Calculated properties

ωB97M-V//PBE0-D3(BJ) predicts that the gas-phase reaction ZrH4 + H2S → ZrH3(SH) + H2 (remark: not checked against measurements) has a ΔH_rxn at 298 K of -138.7 kJ mol⁻¹, a Gibbs free energy of reaction at 298 K and 1 bar of -139 kJ mol⁻¹, a Gibbs free energy of reaction at 500 K and 1 bar of -139 kJ mol⁻¹ and a Gibbs free energy of reaction at 700 K and 1 bar of -141 kJ mol⁻¹.
RPBE//PBE0-D3(BJ) predicts that the gas-phase reaction Ir(MeCp)(cod) → Ir(MeCp) + cod (cod: 1,5-cyclooctadiene) (remark: not checked against measurements) has a Δ_rH(298 K) of 403.4 kJ mol⁻¹.
ωB97M-V//ωB97X-D3(BJ) gives the gas-phase reaction Hf(N(CH3)2)3Cp + cyclo[CH2SiH2CH2SiH2] → Hf(CH2SiH2CH2SiH2N(CH3)2)(N(CH3)2)2Cp (second reactant: a molecular model of a carbosilane ring of two Si; surface modeled: a low-k organosilicate) (remark: not checked against measurements) a Δ_rH(298 K) of -73.3 kJ mol⁻¹, a Gibbs free energy of reaction at 100 °C and 1 bar of -2.7 kJ mol⁻¹, a Gibbs free energy of reaction at 200 °C and 1 bar of 17.0 kJ mol⁻¹, a Gibbs free energy of reaction at 300 °C and 1 bar of 36.7 kJ mol⁻¹ and a Gibbs free energy of reaction at 400 °C and 1 bar of 56.4 kJ mol⁻¹.
rev-vdW-DF2//PBE0-D3(BJ) gives the gas-phase reaction SiBr(CH3)3 → SiBr(CH3)2 + CH3 (remark: not checked against measurements) a Δ_rH(298 K) of 366.2 kJ mol⁻¹.
PBE0-D3(BJ)//ωB97X-D3(BJ) gives the oxidative addition RhCl(PF3)2(g) + HI(g) → RhHClI(PF3)2(g) (remark: the same calculation in ωB97M-V missed its lab check on transition metals' reaction enthalpies) a Δ_rH(298 K) of -100.5 kJ mol⁻¹.
r2SCAN-D4//PBE0-D3(BJ) predicts that the gas-phase reaction CF3CHO → CF2CO + HF (remark: not checked against measurements) has a Δ_rH(298 K) of 194.7 kJ mol⁻¹.
ωB97M-V//ωB97X-D3(BJ) predicts that the oxidative addition Rh(CH2CHCH2)(CO)(g) + SiH2Cl2(g) → RhH(CH2CHCH2)(SiHCl2)(CO)(g) (remark: this method missed its lab check on transition metals' reaction enthalpies; the bond is only partly broken in the product) has a Δ_rH(298 K) of -154.0 kJ mol⁻¹, a Gibbs free energy of reaction at 100 °C and 1 bar of -87.0 kJ mol⁻¹, a Gibbs free energy of reaction at 200 °C and 1 bar of -68.4 kJ mol⁻¹, a Gibbs free energy of reaction at 300 °C and 1 bar of -50.0 kJ mol⁻¹ and a Gibbs free energy of reaction at 400 °C and 1 bar of -31.7 kJ mol⁻¹.
optB88-vdW//PBE0-D3(BJ) gives the gas-phase reaction Sc(Me-amd)3 → Sc(CH3NC(CH3)NCH2)(Me-amd)2 + H (Me-amd: N,N'-dimethylacetamidinate) (remark: not checked against measurements) a Δ_rH(298 K) of 338.6 kJ mol⁻¹.
ωB97M(2)//PBE0-D3(BJ) predicts that the gas-phase reaction HiPr-amd → CH3CH(CH3)NHC(CH3)NH + CH3CHCH2 (HiPr-amd: N,N'-diisopropylacetamidine) (remark: not checked against measurements) has a Δ_rH(298 K) of 76.5 kJ mol⁻¹.
ωB97M(2)//PBE0-D3(BJ) gives the gas-phase reaction SnMe(NMe2)3 + NH3 → SnMe(NH2)(NMe2)2 + HNMe2 (remark: not checked against measurements) a ΔH_rxn at 298 K of 2.2 kJ mol⁻¹.
optB88-vdW//PBE0-D3(BJ) predicts that the gas-phase reaction SiF3I → SiF3 + I has a Δ_rH(298 K) of 307.6 kJ mol⁻¹.
ωB97M-V//ωB97X-D3(BJ) gives the formation of MoO(BCl2O)ClF2 from MoO2F2 and BCl3 via gas-phase addition (remark: not checked against measurements) a Δ_rH(298 K) of -74.5 kJ mol⁻¹, a Gibbs free energy of reaction at 100 °C and 1 bar of -11.6 kJ mol⁻¹, a Gibbs free energy of reaction at 200 °C and 1 bar of 6.2 kJ mol⁻¹, a Gibbs free energy of reaction at 300 °C and 1 bar of 23.8 kJ mol⁻¹ and a Gibbs free energy of reaction at 400 °C and 1 bar of 41.4 kJ mol⁻¹.
ωB97M(2)//PBE0-D3(BJ) gives the gas-phase reaction IrCp(CO)2 → Ir(CO)2 + Cp (remark: not checked against measurements; far from the other functionals; spin-orbit coupling is treated only roughly) a Δ_rH(298 K) of 431.5 kJ mol⁻¹.
ωB97M-V//ωB97X-D3(BJ) gives the formation of WH(O)(SiH3O)Cl2 from WO2Cl2 and SiH4 via gas-phase addition (remark: not checked against measurements) a Δ_rH(298 K) of -58.2 kJ mol⁻¹, a Gibbs free energy of reaction at 100 °C and 1 bar of -10.3 kJ mol⁻¹, a Gibbs free energy of reaction at 200 °C and 1 bar of 3.4 kJ mol⁻¹, a Gibbs free energy of reaction at 300 °C and 1 bar of 17.0 kJ mol⁻¹ and a Gibbs free energy of reaction at 400 °C and 1 bar of 30.6 kJ mol⁻¹.
r2SCAN-D4//PBE0-D3(BJ) gives the gas-phase reaction RhF5 → RhF4 + F (remark: not checked against measurements) a Δ_rH(298 K) of 182.3 kJ mol⁻¹.
ωB97M(2)//PBE0-D3(BJ) gives the gas-phase reaction Co(acac)2 → Co(acac) + acac (acac: acetylacetonate) (remark: not checked against measurements) a Δ_rH(298 K) of 424.7 kJ mol⁻¹.
PBE0-D3(BJ)//ωB97X-D3(BJ) gives the gas-phase ligand exchange SiCl(CH3)3 + Si2H6 → SiHCl(CH3)2 + CH3SiH2SiH3 (remark: not checked against measurements) a Δ_rH(298 K) of 12.6 kJ mol⁻¹.
r2SCAN-D4//ωB97X-D3(BJ) predicts that the gas-phase reaction Al(CH3)3 + SiF(OH)(OSiH3)2 → Al(OSiF(OSiH3)2)(CH3)2 + CH4 (second reactant: a molecular model of a silanol beside a fluoride; surface modeled: silica) (remark: not checked against measurements; the new group bends back onto the metal, which a surface may not allow) has a Δ_rH(298 K) of -185.8 kJ mol⁻¹.
r2SCAN+rVV10//PBE0-D3(BJ) predicts that the gas-phase reaction Al(CH3CH(CH2)CH3)2(Me-amd) → Al(CH3CH(CH2)CH3)(Me-amd)(CH2) + CH3CHCH3 (Me-amd: N,N'-dimethylacetamidinate) (remark: not checked against measurements) has a Δ_rH(298 K) of 304.6 kJ mol⁻¹.
ωB97M-V//PBE0-D3(BJ) gives the gas-phase reaction TiCl4 + H2S → TiCl3(SH) + HCl (remark: not checked against measurements) a ΔH_rxn at 298 K of 54.3 kJ mol⁻¹, a Gibbs free energy of reaction at 298 K and 1 bar of 49 kJ mol⁻¹, a Gibbs free energy of reaction at 500 K and 1 bar of 46 kJ mol⁻¹ and a Gibbs free energy of reaction at 700 K and 1 bar of 42 kJ mol⁻¹.
ωB97M-V//ωB97X-D3(BJ) gives the gas-phase reaction WCl5 + Si(OH)(OSiH3)3 → W(OSi(OSiH3)3)Cl4 + HCl (second reactant: a molecular model of a lone silanol; surface modeled: silica) (remark: not checked against measurements; strong spin-orbit coupling is left out) a Δ_rH(298 K) of -58.5 kJ mol⁻¹, a Gibbs free energy of reaction at 100 °C and 1 bar of -37.0 kJ mol⁻¹, a Gibbs free energy of reaction at 200 °C and 1 bar of -31.2 kJ mol⁻¹, a Gibbs free energy of reaction at 300 °C and 1 bar of -25.6 kJ mol⁻¹ and a Gibbs free energy of reaction at 400 °C and 1 bar of -20.0 kJ mol⁻¹.
ωB97M-V//PBE0-D3(BJ) predicts that the gas-phase reaction CH3CCH → CH2CCH + H has a Δ_rH(298 K) of 380.1 kJ mol⁻¹.
PW6B95-D3(BJ)//ωB97X-D3(BJ) predicts that the gas-phase oxidative addition WCp2 + NH3 → WH(NH2)Cp2 (remark: the same calculation in ωB97M-V missed its lab check on transition metals' reaction enthalpies; strong spin-orbit coupling is left out) has a Δ_rH(298 K) of -112.0 kJ mol⁻¹.
ωB97M(2)//PBE0-D3(BJ) gives the gas-phase reaction Sn(OMe)4 → SnH(OMe)3 + HCHO (remark: not checked against measurements) a ΔH_rxn at 298 K of 102.6 kJ mol⁻¹.
PW6B95-D3(BJ)//ωB97X-D3(BJ) predicts that the gas-phase abstraction Ru(EtCp)(dmpd) + CH3 → Ru(CH3C(CH2)CHC(CH2)CH2)(EtCp) + CH4 (dmpd: 2,4-dimethylpentadienyl) (remark: the same calculation in ωB97M-V missed its lab check on transition metals' reaction enthalpies) has a Δ_rH(298 K) of -40.4 kJ mol⁻¹.
r2SCAN+rVV10//PBE0-D3(BJ) gives the gas-phase reaction RhF6 → RhF5 + F (remark: not checked against measurements) a Δ_rH(298 K) of 275.7 kJ mol⁻¹.
CCSD(T)//PBE0-D3(BJ) predicts that the gas-phase reaction Al(hfac)Cl2 → AlCl2 + hfac (hfac: hexafluoroacetylacetonate) (remark: not checked against measurements) has a Δ_rH(298 K) of 574.2 kJ mol⁻¹.
ωB97M-V//PBE0-D3(BJ) gives the gas-phase reaction HfCp(NMe2)3 + HF → HfCpF(NMe2)2 + HNMe2 (remark: not checked against measurements) a ΔH_rxn at 298 K of -116.4 kJ mol⁻¹, a Gibbs free energy of reaction at 298 K and 1 bar of -126 kJ mol⁻¹, a Gibbs free energy of reaction at 500 K and 1 bar of -133 kJ mol⁻¹ and a Gibbs free energy of reaction at 700 K and 1 bar of -140 kJ mol⁻¹.
ωB97M-V//PBE0-D3(BJ) predicts that the gas-phase reaction SnCp2 + H2O → SnCp(OH) + CpH (remark: not checked against measurements) has a ΔH_rxn at 298 K of 20.7 kJ mol⁻¹, a Gibbs free energy of reaction at 298 K and 1 bar of 10 kJ mol⁻¹, a Gibbs free energy of reaction at 500 K and 1 bar of 2 kJ mol⁻¹ and a Gibbs free energy of reaction at 700 K and 1 bar of -7 kJ mol⁻¹.
r2SCAN-D4//ωB97X-D3(BJ) predicts that the gas-phase proton-transfer reaction PtCl2(CO)2 + CH3OH → Pt(CH3O)Cl(CO)2 + HCl (remark: the same calculation in ωB97M-V missed its lab check on transition metals' reaction enthalpies) has a Δ_rH(298 K) of 64.2 kJ mol⁻¹.
ωB97M-V//PBE0-D3(BJ) gives the gas-phase reaction Si(NCO)4 + H2O → Si(NCO)3(OH) + HNCO (remark: not checked against measurements) a ΔH_rxn at 298 K of -16.5 kJ mol⁻¹, a Gibbs free energy of reaction at 298 K and 1 bar of -26 kJ mol⁻¹, a Gibbs free energy of reaction at 500 K and 1 bar of -35 kJ mol⁻¹ and a Gibbs free energy of reaction at 700 K and 1 bar of -44 kJ mol⁻¹.
r2SCAN-D4//ωB97X-D3(BJ) gives the gas-phase ligand exchange GeH4 + AlCl3 → GeH3Cl + AlHCl2 (remark: not checked against measurements) a Δ_rH(298 K) of 84.1 kJ mol⁻¹.